Computed values

* IrO$_6$Y$_3$ [R$\bar{3}$]: Boltzmann equation in r²SCAN coherence fraction κ$_C$/(κ$_P$ + κ$_C$) at room temperature from r2SCAN BTE calculations 4.97 %, κ$_{ph}$ anisotropy ratio (max/min, 300 K, r2SCAN-BTE) 1.45, minimum over directions of the lattice thermal conductivity κ$_l$ at room temperature from r2SCAN Boltzmann transport 6.56 W/(m K), average frequency-normalised phonon broadening at room temperature at the r2SCAN level 1.4 %, r²SCAN-calculated mean κ$_{ph}$ at room temperature 8.52 W/(m K)